Simulation summary

LaLiSb2O7 (I-4m2, No. 119)
functional: PET-OMat-S+D3(BJ) (machine-learned potential)
volume: 13.7 Å³ per atom

manganese aluminum (Pm-3m, No. 221)
functional: LDA
remark: not the ground state; doubtful
density of states within about 0.4 eV of the Fermi level: 1.823 states/eV per atom

δ-CuTi
functional: PBEsol
density of states within about 0.2 eV of the Fermi level: 1.233 states/eV per atom
mean Fermi velocity: 3.848 10⁵ m/s

AgLiF2 (Cm, No. 8), -0.8% uniaxial strain along [100]
functional: AM05
remark: doubtful
hole mass (harmonic mean over directions): 3.836 m_e

SnMnMgO4 (Imma, No. 74)
functional: PBE+U
volume: 12.5 Å³ per atom

Zr3Si3N8 (C2), at 4 GPa
functional: WC
calculated band gap: 1.50 eV

PbAl2SrO6 (I-42m, No. 121), on the lattice of SrAl2TiO6
functional: PBEsol
remark: doubtful: the gap is so narrow that the bands may be inverted
mean electron effective mass: 0.26 electron masses

Sn2AlMn2In (P4mm, No. 99), spins ferromagnetic
functional: PBEsol
net magnetic moment: 0.93 μB per atom